Relaxed structures from a DFT study of Sn substituting for Al at the Σ5 (310)[001] symmetric tilt grain boundary in CsCl-type RhAl

They can include metastable forms and reference structures, such as a clean host or a free molecule. Learned potentials proposed many of the starting structures, and made any amorphous part.

A slab (Al77Rh78Sn), relaxed in r2SCAN with the first 24 atoms held:
156
Lattice="8.9356 0 0 0 9.419 0 0 0 38.47" pbc="T T F"
Al 1.491 3.22 15.878
Al 4.47 3.22 15.878
Al 7.448 3.22 15.878
Rh 0.002 1.298 16.538
Rh 2.98 1.298 16.538
Rh 5.959 1.298 16.538
Al 1.491 6.065 16.52
Al 4.47 6.065 16.52
Al 7.448 6.065 16.52
Rh 0.002 4.334 17.822
Rh 2.98 4.334 17.822
Rh 5.959 4.334 17.822
Al 1.491 8.882 17.813
Al 4.47 8.882 17.813
Al 7.448 8.882 17.813
Rh 0.002 1.294 19.109
Rh 2.98 1.294 19.109
Rh 5.959 1.294 19.109
Al 1.491 6.041 19.126
Al 4.47 6.041 19.126
Al 7.448 6.041 19.126
Al 1.491 3.213 19.758
Al 4.47 3.213 19.758
Al 7.448 3.213 19.758
Al 1.492 3.233 6.511
Al 4.473 3.208 6.509
Al 7.447 3.208 6.509
Rh 0.009 1.415 7.315
Rh 2.975 1.415 7.314
Rh 5.96 1.382 7.34
Sn 1.492 8.651 7.615
Al 4.48 8.912 8.146
Al 7.439 8.912 8.146
Rh 2.986 4.243 8.206
Rh 5.96 4.239 8.206
Rh 8.935 4.243 8.207
Al 1.492 2.372 9.12
Al 4.463 2.373 9.121
Al 7.455 2.373 9.121
Rh 5.958 7.115 9.139
Rh 2.982 7.085 9.154
Rh 8.935 7.084 9.153
Al 1.492 5.215 10.005
Al 4.473 5.224 9.992
Al 7.446 5.224 9.993
Rh 0.006 0.482 10.081
Rh 2.976 0.483 10.081
Rh 5.959 0.488 10.093
Al 1.491 7.986 10.943
Rh 0.003 3.311 11.015
Rh 2.98 3.311 11.015
Rh 5.959 3.307 11.009
Al 4.465 7.986 10.952
Al 7.452 7.986 10.951
Al 1.491 1.41 11.937
Al 4.457 1.408 11.933
Al 7.46 1.408 11.933
Rh 0 6.096 11.984
Rh 2.983 6.096 11.984
Rh 5.959 6.098 11.979
Al 1.491 4.202 12.877
Al 4.471 4.2 12.874
Al 7.447 4.2 12.874
Rh 0.003 8.921 12.866
Rh 2.978 8.921 12.866
Rh 5.959 8.922 12.86
Rh 0.002 2.343 13.82
Rh 2.979 2.343 13.821
Rh 5.959 2.34 13.815
Al 1.491 7.048 13.837
Al 4.469 7.049 13.837
Al 7.448 7.049 13.837
Al 1.491 0.436 14.752
Al 4.47 0.437 14.751
Al 7.448 0.437 14.751
Rh 0.001 5.091 14.783
Rh 2.981 5.091 14.784
Rh 5.959 5.091 14.782
Rh 0.002 7.951 15.739
Rh 2.981 7.951 15.739
Rh 5.959 7.951 15.736
Rh 0.001 7.934 19.903
Rh 2.98 7.934 19.903
Rh 5.958 7.934 19.903
Al 1.491 0.421 20.874
Al 4.469 0.421 20.873
Al 7.448 0.421 20.874
Rh 0.002 5.079 20.886
Rh 2.98 5.079 20.886
Rh 5.959 5.079 20.887
Rh 0.002 2.322 21.838
Rh 2.98 2.322 21.838
Rh 5.959 2.322 21.837
Al 1.491 7.028 21.795
Al 4.47 7.028 21.795
Al 7.448 7.028 21.795
Al 1.491 4.175 22.772
Al 4.47 4.175 22.772
Al 7.449 4.175 22.772
Rh 0.002 8.909 22.781
Rh 2.981 8.909 22.781
Rh 5.959 8.909 22.781
Al 1.491 1.39 23.69
Al 4.47 1.39 23.69
Al 7.448 1.39 23.69
Rh 0.003 6.085 23.698
Rh 2.981 6.085 23.698
Rh 5.96 6.085 23.698
Al 1.492 7.977 24.649
Al 4.47 7.977 24.649
Al 7.449 7.977 24.649
Rh 0.003 3.261 24.662
Rh 2.981 3.261 24.662
Rh 5.96 3.261 24.662
Rh 0.002 0.459 25.596
Rh 2.981 0.459 25.596
Rh 5.959 0.459 25.595
Al 1.492 5.152 25.598
Al 4.47 5.152 25.598
Al 7.449 5.152 25.598
Rh 0.002 7.049 26.518
Rh 2.981 7.049 26.518
Rh 5.959 7.049 26.518
Al 1.492 2.33 26.576
Al 4.47 2.33 26.576
Al 7.449 2.33 26.576
Rh 0.003 4.204 27.451
Rh 2.981 4.204 27.451
Rh 5.96 4.204 27.451
Al 1.492 8.969 27.481
Al 4.47 8.969 27.481
Al 7.449 8.969 27.481
Al 1.492 6.104 28.411
Al 4.47 6.104 28.411
Al 7.449 6.104 28.411
Rh 0.003 1.448 28.512
Rh 2.982 1.448 28.512
Rh 5.96 1.448 28.512
Rh 0.003 8.018 29.274
Rh 2.981 8.018 29.274
Rh 5.96 8.018 29.274
Al 1.492 3.328 29.483
Al 4.47 3.328 29.483
Al 7.449 3.328 29.483
Rh 0.002 5.221 30.193
Rh 2.981 5.221 30.193
Rh 5.959 5.221 30.193
Al 1.492 0.412 30.344
Al 4.471 0.412 30.344
Al 7.449 0.412 30.344
Al 1.492 6.961 31.217
Al 4.47 6.961 31.217
Al 7.449 6.961 31.217
Rh 0.003 8.766 31.982
Rh 2.981 8.766 31.982
Rh 5.96 8.766 31.982

A slab (Al77Rh78Sn), relaxed in r2SCAN with the first 24 atoms held:
156
Lattice="8.9356 0 0 0 9.419 0 0 0 38.47" pbc="T T F"
Al 1.491 3.22 15.878
Al 4.47 3.22 15.878
Al 7.448 3.22 15.878
Rh 0.002 1.298 16.538
Rh 2.98 1.298 16.538
Rh 5.959 1.298 16.538
Al 1.491 6.065 16.52
Al 4.47 6.065 16.52
Al 7.448 6.065 16.52
Rh 0.002 4.334 17.822
Rh 2.98 4.334 17.822
Rh 5.959 4.334 17.822
Al 1.491 8.882 17.813
Al 4.47 8.882 17.813
Al 7.448 8.882 17.813
Rh 0.002 1.294 19.109
Rh 2.98 1.294 19.109
Rh 5.959 1.294 19.109
Al 1.491 6.041 19.126
Al 4.47 6.041 19.126
Al 7.448 6.041 19.126
Al 1.491 3.213 19.758
Al 4.47 3.213 19.758
Al 7.448 3.213 19.758
Al 1.491 3.187 6.506
Al 4.47 3.187 6.506
Al 7.448 3.187 6.506
Rh 0.002 1.377 7.342
Rh 2.98 1.377 7.342
Rh 5.959 1.377 7.342
Al 1.49 8.892 8.113
Al 4.469 8.892 8.113
Al 7.448 8.892 8.113
Rh 0.002 4.24 8.199
Rh 2.981 4.24 8.199
Rh 5.959 4.24 8.199
Al 1.491 2.376 9.121
Al 4.469 2.376 9.121
Al 7.448 2.376 9.121
Rh 0.001 7.112 9.134
Rh 2.979 7.112 9.133
Rh 5.958 7.112 9.133
Al 1.491 5.23 9.982
Al 4.469 5.23 9.982
Al 7.448 5.23 9.982
Rh 0.001 0.485 10.088
Rh 2.98 0.485 10.088
Rh 5.958 0.486 10.088
Al 1.49 7.984 10.946
Al 4.469 7.984 10.946
Al 7.447 7.984 10.946
Rh 0.002 3.313 11.01
Rh 2.98 3.313 11.01
Rh 5.959 3.313 11.01
Al 1.49 1.415 11.94
Al 4.469 1.414 11.939
Al 7.448 1.414 11.939
Rh 0.001 6.098 11.977
Rh 2.98 6.098 11.977
Rh 5.958 6.098 11.977
Al 1.491 4.205 12.872
Al 4.469 4.205 12.872
Al 7.448 4.205 12.872
Rh 0.001 8.924 12.861
Rh 2.98 8.924 12.861
Rh 5.958 8.924 12.861
Rh 0.001 2.345 13.82
Rh 2.98 2.345 13.82
Rh 5.958 2.345 13.82
Al 1.491 7.049 13.834
Al 4.469 7.049 13.834
Al 7.448 7.049 13.834
Al 1.491 0.437 14.751
Al 4.469 0.437 14.751
Al 7.448 0.437 14.751
Rh 0.001 5.091 14.783
Rh 2.98 5.091 14.783
Rh 5.959 5.091 14.782
Rh 0.002 7.951 15.736
Rh 2.98 7.951 15.736
Rh 5.959 7.951 15.736
Rh 0.001 7.935 19.903
Rh 2.979 7.935 19.903
Rh 5.958 7.935 19.904
Al 1.491 0.423 20.875
Al 4.47 0.423 20.875
Al 7.447 0.422 20.875
Rh 0.001 5.081 20.887
Rh 2.98 5.081 20.887
Rh 5.958 5.081 20.887
Rh 0.001 2.325 21.838
Rh 2.98 2.325 21.838
Rh 5.958 2.325 21.837
Al 1.491 7.031 21.795
Al 4.469 7.031 21.796
Al 7.448 7.031 21.796
Al 1.491 4.178 22.772
Al 4.469 4.177 22.772
Al 7.447 4.177 22.772
Rh 0.002 8.912 22.781
Rh 2.98 8.912 22.781
Rh 5.958 8.911 22.782
Al 1.49 1.394 23.692
Al 4.471 1.392 23.694
Al 7.446 1.392 23.694
Rh 0.001 6.09 23.697
Rh 2.98 6.09 23.697
Rh 5.959 6.089 23.699
Rh 0.001 3.267 24.661
Rh 2.98 3.267 24.661
Rh 5.958 3.266 24.66
Al 1.491 7.982 24.651
Al 4.469 7.982 24.654
Al 7.447 7.982 24.654
Rh 0.003 0.462 25.597
Rh 2.978 0.462 25.597
Rh 5.958 0.461 25.601
Al 1.49 5.16 25.599
Al 4.469 5.16 25.598
Al 7.448 5.16 25.598
Rh 0.003 7.054 26.52
Rh 2.977 7.054 26.52
Rh 5.958 7.055 26.524
Al 1.49 2.337 26.572
Al 4.467 2.335 26.574
Al 7.449 2.335 26.574
Rh 0 4.215 27.448
Rh 2.981 4.215 27.449
Rh 5.958 4.213 27.445
Al 1.49 8.969 27.493
Al 4.456 8.971 27.493
Al 7.46 8.971 27.493
Al 1.49 6.12 28.433
Al 4.464 6.115 28.416
Al 7.452 6.114 28.416
Rh 0.007 1.46 28.505
Rh 2.974 1.46 28.506
Rh 5.958 1.462 28.504
Rh 0 8.024 29.289
Rh 2.98 8.024 29.289
Rh 5.958 8.033 29.273
Al 1.49 3.333 29.456
Al 4.466 3.34 29.471
Al 7.45 3.34 29.471
Rh 0.002 5.211 30.197
Rh 2.978 5.212 30.198
Rh 5.958 5.23 30.188
Al 4.464 0.446 30.33
Al 7.453 0.446 30.33
Al 1.491 0.389 30.357
Al 4.493 6.985 31.211
Al 7.423 6.986 31.211
Sn 1.49 6.719 31.796
Rh 3.041 8.823 32.004
Rh 5.959 8.814 31.966
Rh 8.876 8.824 32.004

A slab (Al77Rh78Sn), relaxed in r2SCAN with the first 24 atoms held:
156
Lattice="8.9356 0 0 0 9.419 0 0 0 38.47" pbc="T T F"
Al 1.491 3.22 15.878
Al 4.47 3.22 15.878
Al 7.448 3.22 15.878
Rh 0.002 1.298 16.538
Rh 2.98 1.298 16.538
Rh 5.959 1.298 16.538
Al 1.491 6.065 16.52
Al 4.47 6.065 16.52
Al 7.448 6.065 16.52
Rh 0.002 4.334 17.822
Rh 2.98 4.334 17.822
Rh 5.959 4.334 17.822
Al 1.491 8.882 17.813
Al 4.47 8.882 17.813
Al 7.448 8.882 17.813
Rh 0.002 1.294 19.109
Rh 2.98 1.294 19.109
Rh 5.959 1.294 19.109
Al 1.491 6.041 19.126
Al 4.47 6.041 19.126
Al 7.448 6.041 19.126
Al 1.491 3.213 19.758
Al 4.47 3.213 19.758
Al 7.448 3.213 19.758
Al 1.492 3.185 6.507
Al 4.47 3.185 6.507
Al 7.449 3.185 6.507
Rh 0.002 1.375 7.342
Rh 2.981 1.375 7.342
Rh 5.959 1.375 7.342
Al 1.491 8.89 8.114
Al 4.469 8.89 8.114
Al 7.448 8.89 8.114
Rh 0.003 4.237 8.2
Rh 2.981 4.237 8.2
Rh 5.96 4.237 8.2
Al 1.491 2.374 9.122
Al 4.47 2.374 9.122
Al 7.448 2.374 9.122
Rh 0.001 7.11 9.134
Rh 2.979 7.11 9.134
Rh 5.958 7.11 9.134
Al 1.491 5.228 9.982
Al 4.47 5.227 9.982
Al 7.448 5.228 9.982
Rh 0.002 0.483 10.089
Rh 2.98 0.483 10.089
Rh 5.959 0.483 10.089
Al 1.491 7.982 10.946
Al 4.469 7.982 10.946
Al 7.448 7.982 10.946
Rh 0.002 3.311 11.01
Rh 2.981 3.311 11.01
Rh 5.959 3.311 11.01
Al 1.491 1.413 11.94
Al 4.469 1.413 11.94
Al 7.448 1.413 11.94
Rh 0.002 6.096 11.978
Rh 2.98 6.096 11.978
Rh 5.959 6.096 11.978
Al 1.491 4.204 12.873
Al 4.47 4.204 12.873
Al 7.448 4.204 12.873
Rh 0.002 8.922 12.862
Rh 2.98 8.922 12.862
Rh 5.958 8.922 12.862
Rh 0.001 2.344 13.82
Rh 2.98 2.344 13.82
Rh 5.958 2.344 13.82
Al 1.491 7.048 13.834
Al 4.469 7.048 13.834
Al 7.448 7.048 13.834
Al 1.491 0.436 14.751
Al 4.469 0.437 14.751
Al 7.448 0.437 14.751
Rh 0.001 5.09 14.783
Rh 2.98 5.09 14.783
Rh 5.959 5.091 14.782
Rh 0.002 7.951 15.736
Rh 2.981 7.951 15.736
Rh 5.959 7.951 15.736
Rh 0.001 7.935 19.903
Rh 2.98 7.935 19.902
Rh 5.958 7.935 19.904
Al 1.491 0.422 20.875
Al 4.47 0.422 20.875
Al 7.448 0.422 20.875
Rh 0.002 5.08 20.886
Rh 2.98 5.08 20.886
Rh 5.959 5.08 20.887
Rh 0.002 2.323 21.837
Rh 2.98 2.323 21.837
Rh 5.958 2.323 21.837
Al 1.491 7.03 21.795
Al 4.469 7.029 21.795
Al 7.448 7.029 21.795
Al 1.491 4.175 22.772
Al 4.47 4.175 22.772
Al 7.448 4.175 22.772
Rh 0.001 8.91 22.78
Rh 2.981 8.91 22.78
Rh 5.959 8.91 22.783
Al 1.491 1.391 23.692
Al 4.47 1.391 23.693
Al 7.448 1.391 23.693
Rh 0.002 6.087 23.697
Rh 2.981 6.087 23.697
Rh 5.959 6.088 23.698
Rh 0.002 3.263 24.66
Rh 2.981 3.263 24.66
Rh 5.959 3.262 24.659
Al 1.491 7.981 24.651
Al 4.47 7.98 24.652
Al 7.448 7.98 24.652
Rh 0.003 0.458 25.594
Rh 2.98 0.458 25.594
Rh 5.959 0.459 25.602
Al 1.491 5.157 25.595
Al 4.471 5.157 25.596
Al 7.447 5.156 25.596
Rh 0.003 7.053 26.521
Rh 2.979 7.053 26.521
Rh 5.959 7.052 26.522
Al 1.491 2.329 26.574
Al 4.47 2.33 26.577
Al 7.448 2.33 26.577
Rh 0.002 4.211 27.443
Rh 2.98 4.211 27.444
Rh 5.959 4.207 27.443
Al 1.491 8.969 27.502
Al 4.463 8.964 27.492
Al 7.455 8.964 27.492
Al 1.491 6.127 28.416
Al 4.455 6.117 28.416
Al 7.463 6.117 28.416
Rh 2.991 1.444 28.495
Rh 5.959 1.441 28.517
Rh 8.928 1.445 28.496
Rh 0.011 8.034 29.306
Rh 2.972 8.034 29.306
Rh 5.959 8.002 29.279
Al 1.491 3.371 29.433
Al 4.468 3.325 29.465
Al 7.45 3.325 29.465
Rh 0.005 5.216 30.19
Rh 2.976 5.216 30.19
Rh 5.958 5.202 30.178
Al 4.499 0.385 30.355
Al 7.419 0.385 30.355
Sn 1.491 0.792 30.723
Al 4.485 6.903 31.233
Al 7.433 6.902 31.233
Al 1.491 6.972 31.236
Rh 5.959 8.72 31.997
Rh 3.083 8.686 32.064
Rh 8.835 8.686 32.065
